Calculated properties

At the r2SCAN level, the (001) surface of YZr4N4 in I4/m (9.1 Å film) shows a γ_surf of 1.6 J m⁻².

According to PET-MAD-S 1.6 (machine-learned potential), the (100) surface plane of La₂PdZn in P2₁/m, no. 11 (11.1 Å thick film) has a γ_surf of 0.7 J m⁻².

According to PBEsol, the (110) surface of HfZrGa2 in I41md (5.4 Å film) has a γ_surf of 1.7 J m⁻².

At the PET-OMat-S (machine-learned potential) level, the (100) surface of MgHg2Zn2Te5 in I-4m2 (8.9 Å film) shows a γ_surf of 0.2 J m⁻².

According to PBEsol, the (100) surface plane of NiSiZr in Imm2, no. 44 (3.9 Å thick film) has a γ_surf of 2.4 J m⁻².

At the r2SCAN level, the (100) surface plane of MgMo₂Si₂ in P4/mbm, no. 127 (13.2 Å thick film) shows a γ_surf of 2.6 J m⁻².

At the PBEsol level, the (110) surface plane of CuTaZn₂ in P4mm, no. 99 (5.9 Å thick film) shows a γ_surf of 1.9 J m⁻².

At the HSE06 level, the (11-20) surface of Cd3S2Te in P3m1 (10.7 Å film) shows a γ_surf of 0.2 J m⁻².

At the r2SCAN level, the (100) surface plane of NbNi₂ in Cmcm, no. 63 (7.8 Å thick film) (remark: doubtful: it includes the strain energy of another functional's geometry) shows a γ_surf of 2.6 J m⁻².

According to r2SCAN, the (001) surface of RhAsTe in P213 (12.3 Å film) has a γ_surf of 0.9 J m⁻².

At the PBEsol level, the (100) surface of Pd2CuAl in I4/mmm (8.0 Å film) shows a γ_surf of 1.9 J m⁻².

At the PET-OMAD-S (machine-learned potential) level, the (100) surface of Cd5SSe4 in I-4 (9.5 Å film) shows a γ_surf of 0.6 J m⁻².

According to r2SCAN, the (110) surface of MgIrRhAl in F-43m (4.3 Å film) has a γ_surf of 2.1 J m⁻².

At the PBEsol+D3(BJ) level, the (11-20) surface plane of trimagnesium dinitride (Mg₃N₂) in R-3c, no. 167 (5.4 Å thick film) (remark: doubtful: it includes the strain energy of another functional's geometry) shows a γ_surf of 2.1 J m⁻².

According to MACE-MPA-0 (machine-learned potential), the (010) surface plane of cobalt(II) pyrovanadate (Co₂V₂O₇) in C2/m, no. 12 (8.5 Å thick film) has a γ_surf of 0.6 J m⁻².

At the HSE12s level, the (100) surface of Nb2NiGe2 in C2/m (17.1 Å film) (remark: doubtful: it includes the strain energy of another functional's geometry) shows a γ_surf of 2.1 J m⁻².